First-principles data

crystal  system  method  remark  mean bond distance of the stretching bonds [angstrom]
α-cristobalite SiO2(101) surface with 4.9 single silanol groups per nm²  band of the antisymmetric C-H stretch of CH3 bonded to O (4 modes per cell) at the reacting site after the step O-H* + SiPh(OMe)3 → O-SiPh(OMe)2* + MeOH, 1.6 nm² cell  rev-vdW-DF2  the product may have lower forms  1.100
H-terminated Si(001)-(2×1)  band of the Ge-H stretch of GeH bonded to Ge and two Si (2 modes per cell) at the reacting site before the step BH3(g) + H* → BH2* + H2(g) (at a surface Ge atom next to Ge), 2.4 nm² cell  rev-vdW-DF2  -  1.553
β-Si3N4(0001) (NH2: 6.0 nm⁻², NH: 6.0 nm⁻²)  band of the symmetric N-H stretch of weakly hydrogen-bonded NH2 bonded to Si (3 modes per cell) at the reacting site before the step N-H* + Si(nPr)Cl3 → N-Si(nPr)Cl2* + HCl, 1.5 nm² cell  rev-vdW-DF2  -  1.021